Task: estimate the HSE06 on r²SCAN geometries result for an In atom (bonded to 6 O; 2.67 Å from the defect) at interstitial H (charge -1; as a hydroxyl; nearest metals Zn at 2.6 Å, In at 2.7 Å, In at 2.7 Å, In at 2.7 Å and In at 2.9 Å) in a-InGaZnO₄ model prepared by cooling at 270 K/ps (remark: such values missed their lab check, which had only other elements; a learned potential made the glass; it may ionize in a larger cell; metals trap two of the electrons, and in HSE06 such forms are almost never as stable as charge +1).
Answer: quadrupole coupling C_Q of ¹¹⁵In 287 MHz